{"compound": "cubic yttrium oxide", "system": "Hf–N complex (Hf_Y–N_O), +1 charge state, spin-1/2, at the Y site with 6 O neighbors at an average distance of 2.28 Å, near-C1 symmetry", "method": "PBEsol on HSE06 geometries", "integrated spin density summed over all Hf sites [electrons]": -0.01, "integrated spin density summed over all N sites [electrons]": 0.77, "integrated spin density summed over all O sites [electrons]": 0.22, "integrated spin density summed over all Y sites [electrons]": 0.03}
{"compound": "(101) surface of α-cristobalite SiO2 with a single-silanol density of 4.9 nm⁻²", "system": "surface O atom (bonded to Si, and to Sb of the adsorbate; 0.4 Å below the adsorbate-free surface's top heavy atom) beside the adsorbed product of the step O-H* + Sb(NMe2)3 → O-Sb(NMe2)2* + HNMe2, at a coverage of 0.61/nm²", "method": "r2SCAN on r2SCAN+rVV10 geometries", "remark": "the product may have lower forms", "ground-state q_Bader(O) [e]": -1.47}
{"compound": "post-reactive complex for GaH2(CH3) + AlH3 → GaH3 + AlH2(CH3) (ligand exchange, gas phase)", "system": "multiplicity: singlet", "method": "ωB97X-D3(BJ)", "MBO(H–Al) for the additional bond between reactants 1 and 2": 0.45, "Hirshfeld partial charge summed over the first reactant's atoms [e]": -0.05}
{"compound": "beta-silicon nitride", "system": "H replacing N, 2c (on the threefold axis) N site, charge -2, H relaxed off the site, like an interstitial beside a vacancy, no free-carrier scattering, 1e20 defects/cm³, 300 K, relaxation-time approximation", "method": "HSE06 (partly with r2SCAN force constants) + T-matrix and Boltzmann transport", "remark": "the same calculation in r2SCAN missed its lab check on dopants that give free carriers; the defect's scattering is probably a little low; this method makes the pure crystal's conductivity far too high; rough, as an atom is too loosely held to be harmonic", "phonon frequency at 50% cumulative lattice thermal conductivity [THz]": 3.2, "mean free path below which phonons carry 50% of the heat [nm]": 340}
{"compound": "germanium", "space_group": "#227", "system": "interstitial C at the perfect screw dislocation, Burgers vector 1/2⟨110⟩, line along ⟨110⟩, core structure: glide set, reconstructed with a double period, one defect per 16.1 Å of line", "method": "DFT-r2SCAN", "remark": "this method missed its lab check in Si; the clean dislocation would itself be charged", "binding energy to the dislocation in charge state 0 (positive = attractive) [eV]": 2.32}
{"compound": "CCHCHCC* dissociation into CHCHC* + C2* on ScSi(010) with a mixed Sc/Si termination (c < a < b)", "method": "r2SCAN+rVV10//rev-vdW-DF2", "remark": "not checked against measurements", "ΔE_r (each adsorbed species calculated separately) [eV]": -0.25}
{"compound": "Ta_1 on Rh(111)", "method": "r2SCAN+rVV10", "remark": "this method missed its lab check on metal adatoms; the slab's magnetism may be an artefact", "adatom binding energy relative to the free atom (negative = bound) [eV]": -8.084}
{"compound": "CH3OH* dissociation to CH3O* + H* on Cl/Mo(321) with 7.2 Cl atoms/nm²", "system": "surface cell area 1.11 nm²", "method": "RPBE//rev-vdW-DF2", "remark": "not checked against measurements", "ΔE_r (each adsorbed species calculated separately) [eV]": -0.89}
{"compound": "amorphous multicomponent oxide with In, Ga and Zn cations in a mole ratio of 2:1:2", "system": "O atom (bonded to 1 In, 1 Ga and 2 Zn; 3.41 Å from the defect) at an O vacancy with one H 2.3 Å away (charge -1; as H on metal; the missing O was bonded to 2 In and 1 Zn; the metals nearest to the vacant site are In at 1.6 Å, In at 1.8 Å, Zn at 2.3 Å, Zn at 2.8 Å and Zn at 3.3 Å)", "method": "DFT-r2SCAN", "remark": "not checked against measurements; a learned potential made the glass; metals trap two of the electrons, and in HSE06 such forms are almost never as stable as charge +1; without the cell's charged background, about 0.2 eV higher per unit of positive charge; with the core hole its sign may differ", "initial-state O 1s core-level binding energy shift relative to the O average in the defect-free film [eV]": 0.15, "ΔE_B(O 1s, initial state) with respect to the same site in the defect-free cell [eV]": -0.26}
{"compound": "monoclinic hafnium oxide", "space_group": "#14", "system": "W–O complex (W_Hf–O_i), charge -1, spin 1/2, about C1 symmetry, nucleus: O with 3 Hf at 2.17 to 2.27 Å and 1 W at 2.25 Å, 2.25 Å from the atom with the most spin", "method": "DD-PBE0 on HSE06 geometries", "¹⁷O A_iso [MHz]": -1.68, "electron–nuclear dipolar coupling constant T for ¹⁷O (A∥ = A_iso + 2T) [MHz]": -2.87, "C_Q(¹⁷O) [MHz]": -2.16, "local spin population from Voronoi analysis [electrons]": 0.024}
{"compound": "bare, unpassivated (100) TiN", "system": "N atom (in C6H18N3Zr; bonded to 2 C and Zr) of the adsorbed product of the step Zr(NMe2)4 → Zr(NMe2)3* + NMe2*, at a coverage of 0.86/nm²", "method": "RPBE ΔSCF on r2SCAN+rVV10 geometries", "remark": "its lab check passed, but had no case like this; the program warned about the relaxation's electronic state; the product may have lower forms; the hole is probably overscreened in this small cell", "BE(N 1s) relative to the Fermi edge with single-line experimental calibration [eV]": 398.92, "N 1s relative binding energy (substrate line set to zero) [eV]": 1.70}
{"compound": "solid Al2(C6H14NO)2(Me)4 (C6H14NO has SMILES CC(C)N([O-])C(C)C)", "system": "P-1 phase, molecular solid, 1 formula unit in each primitive cell", "method": "rev-vdW-DF2", "crystal density [g/cm^3]": 1.105, "frequency of the lowest optical mode at the Γ point [cm-1]": 43}